Simulation summary

Q: What does r²SCAN give for the (201) surface of BaPdSi [P213]?
A: The surface energy γ is 1.0 J/m2.

Q: What does PBE0 give for MgHfO3 [R3c]?
A: The calculated band gap is 7.7 eV.

Q: What does GGA-PBEsol give for LuMn26Co27 [Pm-3m]?
A: The E_f is 0.1 eV per atom.

Q: What does HSE give for AgZn2GaSe4 [I-42m]?
A: The calculated minimum direct energy gap is 1.84 eV and the calculated fundamental gap including spin–orbit effects is 1.73 eV.

Task: estimate the r²SCAN result for Mo4Cr4Tc4Si23 [P1].
Answer: cell volume per atom 13 A^3/atom

Task: estimate the r²SCAN+rVV10 result for Ga2Al2GeSb2Te [C2].
Answer: E_f -0.2 eV per atom

Task: estimate the HSE result for VS [C2/m].
Answer: calculated band gap 2.2 eV

Task: estimate the a search for hops corrected in HSE06 (with a learned potential, which alone relaxed some or all structures) result for Pb2TiO4 [P42/mbc] (ion: Cu, by: interstitial, directions: 1).
Answer: HSE06 migration barrier of interstitial Cu along the lowest-energy path 0.69 eV